First-principles data

Q: What does optB88-vdW give for the (110) surface of Sc3VRu4 (space group P4/mmm) (10.9 Å film)?
A: The work function is 4.33 eV.

Task: estimate the r2SCAN result for ZrCu4Al (space group No. 216).
Answer: density of states within about 0.4 eV of the Fermi level 0.517 states/eV per atom

Task: estimate the PBEsol result for the Li_Cu defect (4-fold site) in Y2Cu3GaGe4 (space group No. 21) (1 out of 9).
Answer: density of states within about 0.4 eV of the Fermi level 0.229 states/eV per atom

Task: estimate the r2SCAN+D3(BJ) result for the Au4In (100) surface (space group No. 87) (9.9-Å-thick slab).
Answer: density of states within about 0.2 eV of the Fermi level 0.278 states/eV per atom